DFT results

| Formula | Space group | System | Functional | Remark | Formation energy [eV] |
|---|---|---|---|---|---|
| monoclinic MnTiO4 | P2/c | neutral titanium monovacancy, 24-atom cell, from the pure elements | DFT-PBEsol | not the ground state | 11.35 |
| TaRuCo2 | I4/mmm | neutral Ru vacancy, 32-atom cell, from the pure elements | PET-OMat-S (machine-learned potential) | - | 1.99 |
| orthorhombic VTi2ZrN4 | F222 | neutral zirconium monovacancy, 32-atom cell, from the pure elements | r²SCAN+rVV10 | doubtful: it includes the strain energy of another functional's geometry | 3.87 |
| tetragonal GaInHf4 | P4/mcc | neutral indium interstitial, 24-atom cell, from the pure elements | OFR2 | doubtful: it includes the strain energy of another functional's geometry | 2.81 |
| tetragonal WV3 | P4/mmm | neutral antisite vanadium on the tungsten sublattice, 32-atom cell, W-rich | r²SCAN+SOC | - | 0.17 |
| trigonal Al2Ta3Zr3C4 | P3m1 | neutral antisite aluminum on the tantalum sublattice (site 2 of 3), 36-atom cell, from the pure elements | hybrid DFT (HSE06) | doubtful: it includes the strain energy of another functional's geometry | 2.29 |
| tetragonal AgPd3Hf2 | P4mm | neutral interstitial carbon, 24-atom cell, from the pure elements | DFT-PBEsol | - | 1.10 |
| monoclinic AlB5P5As | Pm | neutral phosphorus monovacancy (site 3 of 5), 24-atom cell, from the pure elements | vdW-DF2 | doubtful: it includes the strain energy of another functional's geometry | 4.58 |
| monoclinic Cr2Zr2HfN5 | C2/m | neutral nitrogen monovacancy (next to 2 Cr, 1 Hf and 3 Zr), 30-atom cell, from the pure elements | DFT-PBEsol | - | 2.90 |
| orthorhombic AlNiScO4 | Imma | neutral oxygen monovacancy (2-fold site), 28-atom cell, from the pure elements | hybrid DFT (HSE06) | not the ground state; doubtful: it includes the strain energy of another functional's geometry | 5.88 |
| orthorhombic CrWB | Immm | neutral antisite tungsten on the chromium sublattice, 30-atom cell, from the pure elements | DFT (r2SCAN) | - | 0.85 |
| trigonal AlPd3Sc2 | P-3m1 | neutral antisite aluminum on the palladium sublattice (next to 1 Al, 6 Pd and 7 Sc), 48-atom cell, from the pure elements | vdW-DF3-opt2 | doubtful: it includes the strain energy of another functional's geometry | 0.92 |
| orthorhombic Ga2In2P3As | Amm2 | neutral antisite phosphorus on the indium sublattice, 32-atom cell, from the pure elements | DFT (r2SCAN) | - | 2.65 |
| ZrSe2Br2 | C2/m | neutral Se vacancy (site 2 of 2), 30-atom cell, from the pure elements | BEEF-vdW | - | 0.25 |
| cubic PdPS | P2_13 | neutral phosphorus interstitial, 24-atom cell, from the pure elements | SOGGA11 | doubtful: it includes the strain energy of another functional's geometry | 2.33 |
| trigonal SnGeSi | P-3m1 | neutral antisite tin on the silicon sublattice, 24-atom cell, from the pure elements | DFT (r2SCAN) | - | 0.00 |
| tetragonal Ag3Pd4Te | I4/mmm | neutral silver monovacancy (14-fold site), 32-atom cell, from the pure elements | DFT (r2SCAN) | - | 1.09 |
| tetragonal Pt4La2GeSi3 | P-4m2 | neutral interstitial nitrogen, 30-atom cell, from the pure elements | DFT (r2SCAN) | - | 0.38 |
| Ti2Au | I4/mmm | neutral H interstitial, 27-atom cell, Ti-rich | DFT (r2SCAN) | - | -0.51 |
| Ta2RhC | R-3m | neutral Rh vacancy, 28-atom cell, from the pure elements | PET-OMAD-S (machine-learned potential) | - | 2.76 |
| tetragonal Sn8CoCa2 | P4/mmm | neutral tin monovacancy (site 2 of 3), 33-atom cell, from the pure elements | DFT (r2SCAN) | - | 0.32 |
| orthorhombic AlIn3N4 | Pmn2_1 | neutral indium monovacancy (site 2 of 3), 32-atom cell, from the pure elements | DFT (r2SCAN) | - | 6.04 |
| hexagonal WSeS | P-6m2 | neutral antisite tungsten on the sulfur sublattice, 24-atom cell, from the pure elements | r²SCAN+rVV10 | - | 6.58 |
| tetragonal PbO | I4/m | neutral lead interstitial, 24-atom cell, Pb-rich | hybrid DFT (HSE06) | doubtful: it includes the strain energy of another functional's geometry | 2.67 |